Ga3Al3AsSb5 in P1, neutral As-on-Sb antisite (site 3 of 5), 24-atom cell by DFT (PBEsol) => computed electronic gap between occupied and empty levels 0.123 eV
BaFe2Se3 in Cmcm, neutral point defect V_Ba, supercell of 24 atoms by DFT-LDA => max. displacement of host atoms 0.114 angstrom
Suzuki-type Na6CdCl8 by hybrid DFT (HSE06) => computed bandgap energy 5.53 eV
Ta3S5Te in Cm by PBE+D3(BJ) => average DOS within approximately ±0.2 eV of the Fermi level 0.341 states/eV per atom
ordered Ge0.5Si2.5N4 in I-4, neutral point defect H_i, supercell of 28 atoms by DFT (PBE) => max. displacement of host atoms 0.276 angstrom
ScIn2AlO6 in Cm by DFT-LDA (remark: doubtful) => orientationally averaged effective hole mass (harmonic average) 3.178 mₑ
Ba2FeNbO6 in P4/mmm by r2SCAN+rVV10 (remark: not the ground state) => average DOS within approximately ±0.4 eV of the Fermi level 0.114 states/eV per atom, spin polarisation of the electronic states near the Fermi level -37.74 %, largest local magnetic moment (spin contribution) 3.998 μB
ordered GaSe0.75S0.25 in P3m1, neutral point defect V_Ga (site 1 of 4), supercell of 32 atoms by rev-vdW-DF2 => computed widest gap in the density of states around E_F 0.759 eV, computed electronic gap between occupied and empty levels 0.000 eV
romarchite (SnO) by vdW-DF-cx (remark: doubtful: the gap is so narrow that the bands may be crossed or inverted) => computed min. direct gap 1.839 eV [measured: smallest direct gap 2.27 eV]
Sn2Si5C5 in Cm by DFT (r2SCAN) => atomic volume 18.3 Å³/atom
ordered Sn0.5Ge0.5Se in Pmc2_1, freestanding sheet, layer count 1 by rev-vdW-DF2 => ΔE_f -0.21 eV/atom
InCoO3 in P63/mmc, Zn substituting for Co, 1 in 6 by DFT (PBE) => substitutional energy -0.81 eV